Computed values

Compound  Space group  Case  Theory  Remark  Result
orthorhombic YF₃  -  interstitial Cu diffusion, q=+1  HSE06 hybrid DFT  this method missed its lab check  activation energy for migration along [0 1 0] 0.71 eV
TiO2  -  Zr migration by the vacancy mechanism, anatase, on Ti's site, paired with a vacancy of Ti, charge -4  HSE06 hybrid DFT  The r2SCAN search in 96 sites also met a path whose top is at only about 2.0 eV; In earlier runs, with structures that HSE06 relaxed itself, its barrier was 2.70 eV, so r2SCAN's may not suit this or the later methods; this method missed its lab check  migration energy for three-dimensional diffusion 2.89 eV
zinc blende BN  -  interstitial Si diffusion, q=0  r2SCAN meta-GGA  At the highest saddle the closed shell isn't the lowest electronic state; this method missed its lab check  migration energy for three-dimensional diffusion 5.80 eV
corundum Al₂O₃  -  interstitial C diffusion, q=+4  RPA+ on r2SCAN's orbitals  r2SCAN's barrier changed by +0.65 eV from the smaller supercell to the larger, so it may not be converged in the cell's size; this method missed its lab check  migration energy for three-dimensional diffusion 4.12 eV
GeO2  P3121  Pd migration by the interstitial mechanism, α-quartz, charge 0  HSE06 hybrid DFT  -  migration barrier E_m in the [0 0 1] direction 0.37 eV
ordered zinc blende Si₀.₅Ge₀.₅  -  interstitial Ga diffusion, q=+1  HSE06 hybrid DFT  -  migration energy for three-dimensional diffusion 1.47 eV
bulk 2H-WSe₂  -  interstitial Mg diffusion, q=+2  HSE06 hybrid DFT  -  E_m in the (0 0 1) plane 0.94 eV
rock salt BaO  -  O vacancy hopping, q=+2  CCSD(T) embedded in RPA+  not checked against measurements  migration barrier for the shortest hop (3.92 Å) 1.09 eV
monoclinic ZrO₂  -  interstitial Sb diffusion, q=-1  HSE06 hybrid DFT  -  E_m in the (1 0 0) plane 1.71 eV
zinc blende GaAs  -  interstitial vanadium diffusion, q=+2, unpaired electrons: 3  HSE06 hybrid DFT  -  migration energy for three-dimensional diffusion 1.50 eV
ZnGa₂O₄  Imma  interstitial Zn diffusion, ion charge: 2, path: the easiest  HSE06 on a learned potential's paths  -  diffusion energy barrier 0.03 eV
bulk 2H-MoS₂  -  interstitial Fe diffusion, q=0, unpaired electrons: 2  HSE06 hybrid DFT  By the program's test, r2SCAN's top is a crossing of two electronic states, and not a smooth saddle; In r2SCAN, at the highest saddle, 1.0 electrons are in levels that lie above the host's conduction edge or under 0.15 eV below it, so they may be the host's, and the defect may not hold this charge there; In earlier runs, with structures that HSE06 relaxed itself, its barrier was 0.41 eV, so r2SCAN's may not suit this or the later methods; this method missed its lab check  E_m in the (0 0 1) plane 0.28 eV